Simulation summary

an isolated pair of neutral B and I atoms, lowest electronic state found, relative to the separate atoms; scalar-relativistic r2SCAN (remark: not checked against measurements); interatomic potential energy U(r) at r = 0.2 Å: 5127.8 eV; interatomic potential energy U(r) at r = 0.25 Å: 3207.5 eV; interatomic potential energy U(r) at r = 0.3 Å: 2115.0 eV; interatomic potential energy U(r) at r = 0.35 Å: 1469.3 eV; interatomic potential energy U(r) at r = 0.4 Å: 1066.0 eV; interatomic potential energy U(r) at r = 0.45 Å: 794.5 eV
the reaction CH3OH* → CH3O* + H* on Al-terminated Al3Ta(110); RPBE//rev-vdW-DF2 (remark: not checked against measurements); energy of reaction with all species adsorbed separately: -0.66 eV
Ru–Au pair (neutral atoms, isolated), ΔE = E_pair − ΣE_atom, lowest electronic state identified; scalar-relativistic MP2 (remark: not checked against measurements); interatomic potential energy U(r) at r = 1.5 Å: 26.06 eV; interatomic potential energy U(r) at r = 1.6 Å: 16.09 eV; interatomic potential energy U(r) at r = 1.8 Å: 5.318 eV; interatomic potential energy U(r) at r = 2 Å: 0.484 eV; interatomic potential energy U(r) at r = 2.2 Å: -1.572 eV; interatomic potential energy U(r) at r = 2.4 Å: -2.233 eV
H2SO4-facilitated splitting of the Si–N linkage of Si(NHSiH3)3-NH2 (a molecular model of silicon nitride) by water in aqueous media, 3 more waters included explicitly, 1 mol dm⁻³ etchant with its components already associated, proceeds associatively; ωB97M-V/C-PCM//B3LYP-D4 (remark: this method missed its lab check; ωB97M-V's Si-N barriers are far below those from measured etch rates); Gibbs free energy of activation ΔG‡ at 25 °C for the greatest climb from the reactants or any previously reached minimum: 40.8 kJ/mol; lg(k/s⁻¹) per bond from Eyring theory at 25 °C and c(preassociated etchant) = 1 mol/L: 5.6
wurtzite ZnO with 2.08% of the anions replaced by Se, monodomain state, Zn48O47Se cell at its equilibrium lattice parameters; DFT-LDA (remark: the same calculation in r2SCAN+rVV10 missed its lab check); piezo coefficient d33: 11.6 pm/V; piezo coefficient d31: -5.9 pm/V; piezo coefficient d15: -13.9 pm/V; piezoelectric strain coefficient d33,f of a laterally clamped film, along c: 5.57 pm/V
Na substituting for Pb at the 180° domain wall on (100) in tetragonal PbTiO3, coherently strained on SrTiO3, defect in the -1 charge state at (0, 0, 0) of the non-polar reference cell, areal defect density on the wall 1/65 Å⁻²; r2SCAN on r2SCAN+rVV10 geometries (remark: not checked against measurements; uncorrected for its images' field, which can attract the wall); defect–domain-wall binding energy (positive = attractive): 0.108 eV; magnitude of the defect energy difference between the two domains: 0.000 eV
In-doped wurtzite GaN with In on 33.3% of cation sites, (0001) film, biaxial strain ε = +2%, one quasi-random cation arrangement in a Ga32In16N48 cell; DFT (PBEsol) (remark: the same calculation in r2SCAN+rVV10 missed its lab check); ε∞,⊥: 7.16; electronic dielectric constant along [0001]: 7.30
cyclo[CH2CH2CH2CHCHCH] adsorbed on Mo/N-terminated β-Mo2N(001); r2SCAN+rVV10//rev-vdW-DF2 (remark: the same calculation in rev-vdW-DF2 missed its lab check); E_form using CH4 gas and H2 gas as references: 4.14 eV
silicon (Si), interstitial platinum, charge +1, spin 1/2, about C2h symmetry, nucleus: Si with 4 Si at 2.32 to 2.58 Å and 1 Pt at 2.39 Å, with the most spin, mean of 2 alike; HSE06 hybrid DFT (remark: probably depends on the cell's size; the isotropic part lacks core polarization); ²⁹Si HFC Axx (principal value of smallest magnitude): -0.34 MHz; middle principal silicon-29 HFC value by magnitude: 0.59 MHz; largest-magnitude principal component of A(²⁹Si): -44.4 MHz
zero-bias junction of w-AlN(0001) with Al-terminated CoAl(001) on both sides, idealized single-domain stack with sharp interfaces, film of 8 cation planes, its in-plane lattice imposed on CoAl (CsCl prototype); r2SCAN+rVV10 (remark: this method missed its lab check; includes any change in the interface's bonding); n-type Schottky barrier for P away from the electrode relative to P toward it: -1.17 eV; thick-film-scaled ΔΦB for electrons (P away from electrode − P toward electrode): -1.12 eV; effective electrode screening length (λ_eff): -0.037 Å
α-GeTe (space group R3m), interstitial Ni, in the growth that favours it most, with chemical potentials relative to the elements of -0.57 eV for Ni; r2SCAN+rVV10 with HSE06 band edges (remark: a lower state may be missing; the defect may not keep this charge in a larger cell; not checked against measurements); formation energy at the VBM for charge state +3: 2.01 eV; formation energy at the VBM for charge state -1: 2.21 eV; formation energy at the VBM for charge state -2: 3.06 eV
rutile TiO2 with 2 Al_Ti and 1 V_O per 8-f.u. cell, single SQS, zero stress, space group Cm, ideal rutile axes with a ≤ b; r2SCAN+rVV10 (remark: this method missed its lab check; undoped rutile TiO2 comes out much too soft); soft-mode wavenumber along a: 118 cm^-1; frequency of the soft mode polarized along b: 118 cm^-1; soft-mode wavenumber along c: 193 cm^-1; soft-mode share of the a-axis lattice permittivity: 0.15; Δε_soft/ε_ion along b: 0.15; soft-mode share of the c-axis lattice permittivity: 0.14